Calculated properties

When CsMnO$_6$At (P312) is calculated with revM06 (remark: doubtful), the calculated widest DOS gap near the Fermi level E$_F$ is 4.064 eV.

When TaZn$_8$ (I4/mmm) is calculated with HISS, the calculated band gap is 0.00 eV.

We ran r²SCAN on InGa$_5$Al$_4$P$_6$Sb$_4$ (Cm) and found that its formation energy from the elements is -0.36 eV per atom.

We ran r²SCAN on MgPb$_2$S$_2$Se (P$\bar{3}$m1) and found that its cell volume per atom is 24.5 Å³ per atom.

We ran HSE06 on NiPdAuZn$_3$ (I4/mmm) and found that its DOS within ~0.4 eV of E$_F$ is 0.255 states/eV per atom, its modulus of rigidity (Hill average) is 55.44 GPa, its Young's modulus E in the Hill approximation is 146.9 GPa, its isotropic Poisson ratio (VRH) is 0.325, its polycrystalline longitudinal sound velocity is 4.397 km s⁻¹ and its polycrystalline shear wave velocity is 2.238 km s⁻¹.

When NiCu2Sn4 (C2/m) is calculated with HSEsol, the calculated band gap is 0.00 eV.

We ran PET-OMat-S (machine-learned potential) on a neutral native La interstitial ($\mathrm{La_{i}}$) in La$_3$Ru$_2$Sn$_7$ (P2/m) (24-atom cell, chemical potentials of the pure elements) and found that its defect formation enthalpy ΔH$_f$ is 2.22 eV.

When YIn$_{15}$P$_{16}$ (Im$\bar{3}$m) is calculated with PBEsol, the DOS within ~0.4 eV of E$_F$ is 0.480 states/eV per atom.